Calculated properties

spinel magnesium indate(311), a half layer of In termination above 3 O by r2SCAN meta-GGA -> E − E_VBM of occupied surface states 1.00 eV, lowest empty surface level below the bottom of the conduction band 1.43 eV, mean tensile surface stress (τ11 + τ22)/2 0.4 N/m
Cu15Pd2Y2 [R-3m], neutral Pd vacancy, at the Pd-rich extreme by r2SCAN meta-GGA -> formation energy without structural relaxation 1.65 eV, ΔM_net 0.0 Bohr magnetons
(V0.25Cr0.75)2O3 [R-3c], disordered solid solution by r2SCAN+U -> average magnitude of the local Cr spin moment (atomic spheres) 2.39 Bohr magnetons, average magnitude of the local V spin moment (atomic spheres) 1.47 Bohr magnetons
HfZrO4 [Pc], Y on Zr's site next to a vacancy of O, an ordered alloy by r2SCAN meta-GGA -> double donor level (2+/+) above Ev -0.15 eV, donor level (+/0) above Ev 3.06 eV, acceptor level (0/-) above Ev 3.64 eV, transition level (-/3-) above Ev 4.46 eV
15R-zinc monosulfide(10-14) [R3m], Zn termination above S, from the bulk band edges by r2SCAN meta-GGA -> electron affinity χ 3.43 eV [measured: ZnS (phase not stated): electron affinity 3.9 eV (300 K)]
Th2S5 [Pbcn], As-for-S substitution, 8d site (0.1, 0.4, 0.15) by r2SCAN with HSE06 band edges (remark: further charges may be stable) -> PL FWHM (300 K, electron capture, initial charge 0) 0.35 eV
CdCuF4(100) [I4/mcm], 2 F termination above CuCd, from the bulk band edges by HSE06 hybrid DFT -> electron affinity χ 4.59 eV
beryllium polyphosphate(110) [C222_1], O termination above O, P, O and BePO, from the bulk band edges by r2SCAN meta-GGA -> electron affinity χ 4.07 eV
platinic oxide [P6_3mc], interstitial Cu by r2SCAN+rVV10 with HSE06 band edges (remark: further charges may be stable) -> no. of unpaired e⁻ (charge +1) 0.00, no. of unpaired e⁻ (charge 0) 1
lithium metahafnate [C2/c], Li vacancy, 4e (0, 0.92, 0.25) by r2SCAN with HSE06 band edges (remark: further charges may be stable) -> acceptor level (0/-) above Ev 1.14 eV, acceptor level (0/-) below Ec 4.87 eV
yttrium orthoscandate [Ibca], Sc vacancy, site multiplicity 8, Wyckoff letter b, coordinates 0.25, 0.25, 0.25 by r2SCAN with HSE06 band edges (remark: further charges may be stable) -> ZPL energy for electron capture by the -2 charge state 3.98 eV, dFC (electron capture, initial charge state -2) 1.12 eV, mean phonon energy Eph for capture of an electron by the -2 charge state 54 meV, lower-bound Huang-Rhys factor for capture of an electron by the defect with charge -2 20.8, classical activation energy for non-radiative electron capture by a centre of charge -2 1.82 eV, photoluminescence peak energy for radiative recombination of a conduction-band electron with the defect in charge state -2 2.86 eV
CdZnTe2 [P-4m2], (100) surface, ending in ZnTe over CdTe, from the bulk band edges by r2SCAN+rVV10 -> electron affinity χ 4.06 eV